Within r2SCAN on r2SCAN+rVV10 geometries, a surface O atom (bonded to 3 Zr, and to Hf of the adsorbate; 0.8 Å below the adsorbate-free surface's top heavy atom) beside the adsorbed product of the step Hf(NMe2)3* → Hf(NMe2)2* + NMe2* (earlier: Hf(NMe2)4 dissociates at its bond to NMe2) on pristine monoclinic ZrO₂(1̄11) (coverage 0.75 × 10¹⁴ cm⁻²) (remark: the product may have lower forms) is found to have a Bader charge of O (ground state) of -1.35 e and a Bader charge of O (with the core hole, counting its charge) of -0.84 e.
The (Y_Hf–V_O) defect complex in hafnon (HfO₄Si) (charge +1, atom: O with 2 Si at 1.65 to 1.76 Å and 1 Hf at 2.29 Å, 4.2 Å from the defect) was studied in r2SCAN meta-GGA, where its Bader charge of O (ground state) equals -1.61 e and its change in the Bader charge of O (from the perfect crystal) equals -0.13 e.
Within r2SCAN meta-GGA, the (Al_Ti–Mg_Ti) defect complex in tetragonal O₃SrTi (defect charge of -1) is found to have a Bader charge of O (one atom 1.0 Å from the defect's centre) of -0.84 e, a Bader charge of O (one atom 2.5 Å from the defect's centre, the 3rd highest in value of 3 sorts there) of -1.46 e, a Bader charge of O (one atom 2.5 Å from the defect's centre, the 2nd highest in value of 3 sorts there) of -1.35 e, a Bader charge of O (one atom 2.5 Å from the defect's centre, the highest in value of 3 sorts there) of -0.85 e, a Bader charge of O (one atom 2.7 Å from the defect's centre) of -1.35 e and a Bader charge of O (mean over 2 atoms 2.8 Å from the defect's centre, the lower in value of 2 sorts there) of -1.40 e.
The (Ge_Al–Y_Al) defect complex in α-Al₂O₃ (charge +1, atom: O with 2 Al at 1.86 to 1.91 Å, 1 Ge at 1.94 Å and 1 Y at 2.35 Å, 1.9 Å from the defect) was studied in r2SCAN meta-GGA, where its Bader charge of O (ground state) equals -1.52 e and its change in the Bader charge of O (from the perfect crystal) equals 0.16 e.
A surface O atom (bonded to 3 Ti, and to Ta of the adsorbate; 0.5 Å below the adsorbate-free surface's top heavy atom) beside the adsorbed product of the step Ta(NMe2)5 → Ta(NMe2)4* + NMe2* on pristine (101) facet of anatase TiO₂ (coverage 0.86 × 10¹⁴ cm⁻²) was studied in r2SCAN on r2SCAN+rVV10 geometries (remark: the product may have lower forms), where its Bader charge of O (ground state) equals -1.25 e and its Bader charge of O (with the core hole, counting its charge) equals -0.80 e.
Within r2SCAN on r2SCAN+rVV10 geometries, a surface O atom (bonded to 3 Ir, and to B of the adsorbate; level with the adsorbate-free surface's top heavy atom) beside intact adsorbed BMe3 on Ir(111), with a quarter layer of O in fcc hollows (2×2) (coverage 0.98 per nm²) is found to have a Bader charge of O (ground state) of -0.97 e and a Bader charge of O (with the core hole, counting its charge) of -0.73 e.
An O atom (bonded to H and C; donating an H bond to Cl) of intact adsorbed HCOOH on chlorinated (1̄11) surface of monoclinic HfO₂ carrying 2.3 terminal (singly bonded) and 6.9 bridging Cl per nm² (coverage 0.76 × 10¹⁴ cm⁻²) was studied in r2SCAN on r2SCAN+rVV10 geometries, where its Bader charge of O (ground state) equals -1.21 e, its Bader charge of O (with the core hole, counting its charge) equals -0.72 e and its adsorbate's gain of Bader electrons with the core hole (which overstates the charge transfer) equals 0.21.
The (C_O–Sc_Hf) defect complex in ordered Hf₀.₅Zr₀.₅O₂ [Pc] (polar orthorhombic polymorph, (001) planes occupied alternately by hafnium and zirconium, defect of net charge -1 at the oxygen position 2.04 to 2.13 Å from 2 Hf and 2.17 Å from 1 Zr) was studied in r2SCAN meta-GGA, where its Bader charge of O (one atom 4.1 Å from the defect's centre) equals -1.33 e, its Bader charge of Hf (one atom 4.8 Å from the defect's centre) equals 2.65 e and its Bader charge of O (one atom 5.1 Å from the defect's centre) equals -1.32 e.
Within r2SCAN on r2SCAN+rVV10 geometries, a surface O atom (bonded to Ta, and to Ta of the adsorbate; 2.1 Å below the adsorbate-free surface's top heavy atom) beside the adsorbed product of the step O-H* + O-Ta(NtBu)(NEt2)2* → (O)2Ta(NtBu)(NEt2)* + HNEt2 (earlier: Ta(NtBu)(NEt2)3 binds at O-H and loses NEt2 as HNEt2) on amorphous Ta₂O₅ bearing 4.7 OH groups per square nanometer (coverage 0.79 × 10¹⁴ cm⁻²) (remark: one small patch, and a learned potential made the glass; the surface is metastable, as it has a lower form; the product may have lower forms) is found to have a Bader charge of O (ground state) of -1.16 e and a Bader charge of O (with the core hole, counting its charge) of -0.72 e.
Within r2SCAN on r2SCAN+rVV10 geometries, an O atom (in CHO2; bonded to C, and to Zn of the surface; one of 2 alike) of reacted HCOOH (split into CHO2 (on Zn) and H (on O)) on bare wurtzite ZnO(101̄0) surface (coverage 0.75 × 10¹⁴ cm⁻²) (remark: other products may be lower) is found to have a Bader charge of O (ground state) of -1.22 e, a Bader charge of O (with the core hole, counting its charge) of -0.71 e, an adsorbate's gain of Bader electrons with the core hole (which overstates the charge transfer) of 0.21 and a range of the initial-state O 1s shifts over the like atoms (highest less lowest) of 0.10 eV.
An O atom (in C12H21O5Ti; bonded to O and C; one of 2 alike) of the adsorbed product of the step O-Ti(C5Me5)(OMe)2* + O3 → O-Ti(OMe)2(C5Me5O3)* (earlier: Ti(C5Me5)(OMe)3 binds at O-H and loses OMe as MeOH) on hydroxylated α-cristobalite SiO₂(101) (single silanols, 4.9 OH/nm²) (coverage 0.61 × 10¹⁴ cm⁻²) was studied in r2SCAN on r2SCAN+rVV10 geometries (remark: the product may have lower forms; less sure, as electrons probably drifted into a level that the hole pulls down), where its Bader charge of O (with the core hole, counting its charge) equals -0.29 e and its adsorbate's gain of Bader electrons with the core hole (which overstates the charge transfer) equals 0.09.
A surface O atom (bonded to 2 H; accepting an H bond from O, donating 2 H bonds to O; 1.5 Å above the adsorbate-free surface's top heavy atom) beside reacted acetic acid (split into C2H3O2 (on Al) and H (on O)) on OH/H₂O-terminated AlN(0001) (3:1, one adsorbate on each top Al atom) (coverage 1.00 × 10¹⁴ cm⁻²) was studied in r2SCAN on r2SCAN+rVV10 geometries (remark: the slab has an unscreened polarization field; the surface is metastable, as it has a lower form; other products may be lower), where its Bader charge of O (ground state) equals -1.33 e and its Bader charge of O (with the core hole, counting its charge) equals -0.85 e.
Within r2SCAN on r2SCAN+rVV10 geometries, an O atom (in Cl2MoO2; bonded to Mo, and to Si of the surface) of reacted MoO2Cl2 (turned into BrCl2MoO2 (with Br from the slab, on Si)) on bromine-passivated Si(100)-2×1 surface with a single Br on every dimer atom (coverage 0.85 × 10¹⁴ cm⁻²) (remark: other products may be lower) is found to have a Bader charge of O (ground state) of -1.29 e.
F on O's site next to Si on La's site in hexagonal La2O3 [P-3m1] (charge +2, on the O site with 6 La at 2.73 Å) was studied in r2SCAN meta-GGA, where its Bader charge of O (one atom 3.5 Å from the defect's centre) equals -1.36 e, its Bader charge of La (one atom 4.2 Å from the defect's centre) equals 2.10 e, its Bader charge of La (one atom 4.3 Å from the defect's centre) equals 2.11 e, its Bader charge of O (mean over 2 atoms 4.4 Å from the defect's centre) equals -1.36 e and its Bader charge of La (mean over 2 atoms 5.0 Å from the defect's centre) equals 2.12 e.
Within r2SCAN on r2SCAN+rVV10 geometries, an O atom (bonded to C, and to Ti of the surface) of intact adsorbed COS on clean TiN(100) slab (coverage 0.86 × 10¹⁴ cm⁻²) is found to have a Bader charge of O (ground state) of -1.20 e, a Bader charge of O (with the core hole, counting its charge) of -0.75 e and an adsorbate's gain of Bader electrons with the core hole (which overstates the charge transfer) of 0.78.
Cl on O's site next to Na on Cu's site in Cu2O [Pn-3m] (charge +1) was studied in r2SCAN meta-GGA, where its Bader charge of O (one atom 2.4 Å from the defect's centre) equals -1.12 e, its Bader charge of Cu (one atom 2.7 Å from the defect's centre) equals 0.49 e, its Bader charge of Cu (one atom 2.9 Å from the defect's centre) equals 0.51 e, its Bader charge of O (one atom 2.9 Å from the defect's centre) equals -1.13 e, its Bader charge of Cu (mean over 2 atoms 3.1 Å from the defect's centre) equals 0.53 e and its Bader charge of O (one atom 3.2 Å from the defect's centre) equals -1.13 e.
Zr_Sc in cubic O₃Sc₂ [Ia3̄] (charge -1, on the Sc site with 6 O at 2.08 to 2.16 Å, atom: O with 3 Sc at 2.08 to 2.16 Å and 1 Zr at 2.35 Å, 2.4 Å from the defect) was studied in r2SCAN meta-GGA, where its Bader charge of O (ground state) equals -1.39 e and its change in the Bader charge of O (from the perfect crystal) equals -0.01 e.
Within r2SCAN meta-GGA, interstitial O in MoN [Pnma] (most stable site, O takes a site of N and pushes that atom out, O next to 6 Mo and 4 N, host N displaced off the lattice sites) is found to have a Bader charge of O of -1.28 e and a Bader volume of O of 9.8 Å³.
The (Si_Ge–Si_Ge) defect complex in rutile GeO₂ (defect charge of 0) was studied in r2SCAN meta-GGA, where its Bader charge of O (one atom 0.7 Å from the defect's centre) equals -1.50 e, its Bader charge of O (mean over 3 atoms 2.1 Å from the defect's centre) equals -1.41 e, its Bader charge of O (mean over 2 atoms 2.5 Å from the defect's centre) equals -1.39 e, its Bader charge of Ge (mean over 2 atoms 2.6 Å from the defect's centre) equals 2.57 e, its Bader charge of O (mean over 3 atoms 2.8 Å from the defect's centre) equals -1.41 e and its Bader charge of O (one atom 3.4 Å from the defect's centre) equals -1.40 e.
The (F_O–V_O) defect complex in zircon (O₄SiZr) (defect charge of +3) was studied in r2SCAN meta-GGA, where its Bader charge of O (mean over 2 atoms 1.7 Å from the defect's centre) equals -1.48 e, its Bader charge of Si (one atom 1.8 Å from the defect's centre) equals 3.17 e, its Bader charge of Zr (one atom 3.0 Å from the defect's centre) equals 2.79 e, its Bader charge of O (one atom 3.1 Å from the defect's centre) equals -1.61 e, its Bader charge of Zr (one atom 3.1 Å from the defect's centre) equals 2.76 e and its Bader charge of O (one atom 3.2 Å from the defect's centre, the lower in value of 2 sorts there) equals -1.61 e.
a single O atom inserted into amorphous Ti₆₀Ni₄₀ (in one cell, at the highest saddle of the easiest endless path, with nearby atoms Ti 1.90, Ni 1.97, Ti 1.99, Ti 2.07 Å away) was studied in r2SCAN meta-GGA (remark: a learned potential made the glass), where its Bader charge of O equals -1.30 e, its rough partial volume of O equals 9.8 Å³, its change in the cell's magnetic moment on adding O equals -0.58 μB and its largest displacement of a host atom (one of Ni) equals 0.43 Å.
a single O atom inserted into amorphous Cu₅₀Zr₅₀ (in one cell, at the highest saddle of the easiest endless path, with nearby atoms Zr 2.11, Zr 2.13, Cu 2.17, Zr 2.28, Zr 2.38 Å away) was studied in r2SCAN meta-GGA (remark: a learned potential made the glass), where its Bader charge of O equals -1.39 e, its rough partial volume of O equals 4.5 Å³ and its largest displacement of a host atom (one of Zr) equals 0.49 Å.
Within r2SCAN on r2SCAN+rVV10 geometries, an O atom (in C5MoO5; bonded to C; O-C 1.16 Å; one of 3 alike) of reacted Mo(CO)6 (split into C5MoO5 (on Pd) and CO (on Pd)) on bare Pd(111) slab (coverage 0.95 × 10¹⁴ cm⁻²) (remark: other products may be lower) is found to have a Bader charge of O (ground state) of -1.12 e, a Bader charge of O (with the core hole, counting its charge) of -0.73 e, an adsorbate's gain of Bader electrons with the core hole (which overstates the charge transfer) of 0.84 and a range of the initial-state O 1s shifts over the like atoms (highest less lowest) of 0.34 eV.
Within r2SCAN meta-GGA, Hf on Al's site next to interstitial H in rhombohedral LaAlO3 [R-3c] (charge 0) is found to have a Bader charge of O (mean over 2 atoms 1.8 Å from the defect's centre) of -1.42 e, a Bader charge of O (one atom 2.2 Å from the defect's centre) of -1.45 e, a Bader charge of O (one atom 2.3 Å from the defect's centre) of -1.45 e, a Bader charge of La (mean over 2 atoms 2.6 Å from the defect's centre) of 2.09 e, a Bader charge of O (mean over 2 atoms 2.9 Å from the defect's centre) of -1.46 e and a Bader charge of Al (mean over 2 atoms 3.2 Å from the defect's centre) of 2.52 e.